Calculated properties

formula & symmetry & method & result \\
\hline
WTa3Nb8 & C2/m & GGA-PBEsol & average distance d_avg from W to the 8 nearest atoms 2.803 angstrom; average distance d_avg from Ta to the 8 nearest atoms 2.828 angstrom \\
WCrMo8 & P-1 & r²SCAN & average distance d_avg from W to the 8 nearest atoms 2.707 angstrom \\